{"formula": "4H-SiC", "sg": "P6₃mc", "case": "(C_Si–B_Si) defect complex, 4H polytype, charge 0, spin 1/2, on the quasi-cubic site of Si and the quasi-cubic site of Si, about C1 symmetry, nucleus: C with 4 C at 1.57 to 1.67 Å, part of the defect, 1.57 Å from the atom with the most spin", "xc": "HSE06 hybrid DFT", "principal ¹³C hyperfine coupling constant of smallest magnitude [MHz]": -22.6, "middle principal component of the carbon-13 HFC tensor (ordered by magnitude) [MHz]": -24.0, "¹³C hyperfine principal value Azz (largest in magnitude) [MHz]": -25.0, "core-polarization contribution to the ¹³C isotropic hyperfine coupling constant [MHz]": 2.65}
{"formula": "cubic BN", "case": "(v_B–C_B) defect complex, charge 0, spin 1, about Cs symmetry, nucleus: C with 4 N at 1.40 to 1.53 Å, part of the defect, 4.04 Å from the atom with the most spin", "xc": "HSE06 hybrid DFT", "principal ¹³C hyperfine coupling constant of smallest magnitude [MHz]": -0.46, "middle principal component of the carbon-13 HFC tensor (ordered by magnitude) [MHz]": -0.58, "¹³C hyperfine principal value Azz (largest in magnitude) [MHz]": 0.64, "core-polarization contribution to the ¹³C isotropic hyperfine coupling constant [MHz]": 0.00}
{"formula": "HfZrO₄", "sg": "Pc", "case": "(La_Hf–C_O) defect complex, polar orthorhombic phase, Hf and Zr in alternate (001) planes, charge 0, spin 1/2, on the O site with 2 Hf and 2 Zr at a mean 2.19 Å, about C1 symmetry, nucleus: C with 1 O at 1.40 Å, 2 Zr at 2.15 to 2.59 Å, 1 Hf at 2.17 Å and 1 La at 2.58 Å, part of the defect and with the most spin", "xc": "HSE06 hybrid DFT", "remark": "this charge is never the stable one", "principal ¹³C hyperfine coupling constant of smallest magnitude [MHz]": -16.3, "middle principal component of the carbon-13 HFC tensor (ordered by magnitude) [MHz]": -21.4, "¹³C hyperfine principal value Azz (largest in magnitude) [MHz]": 147, "core-polarization contribution to the ¹³C isotropic hyperfine coupling constant [MHz]": -62.7}
{"formula": "C", "sg": "Fd-3m", "case": "Hg on C's site, charge +1, spin 3/2, about Td symmetry, nucleus: C with 4 C at 1.54 to 1.56 Å, 2.56 Å from the atom with the most spin, mean of 12 alike", "xc": "HSE06 hybrid DFT", "principal ¹³C hyperfine coupling constant of smallest magnitude [MHz]": 2.53, "middle principal component of the carbon-13 HFC tensor (ordered by magnitude) [MHz]": 3.68, "¹³C hyperfine principal value Azz (largest in magnitude) [MHz]": 3.73, "core-polarization contribution to the ¹³C isotropic hyperfine coupling constant [MHz]": -0.65}
{"formula": "corundum (Al₂O₃)", "case": "(Ga_Al–C_Al) defect complex, charge 0, spin 1/2, about C1 symmetry, nucleus: C with 3 O at 1.38 to 1.39 Å, part of the defect and with the most spin", "xc": "HSE06 hybrid DFT", "remark": "this charge is never the stable one", "principal ¹³C hyperfine coupling constant of smallest magnitude [MHz]": 288, "middle principal component of the carbon-13 HFC tensor (ordered by magnitude) [MHz]": 288, "¹³C hyperfine principal value Azz (largest in magnitude) [MHz]": 527, "core-polarization contribution to the ¹³C isotropic hyperfine coupling constant [MHz]": -87.8}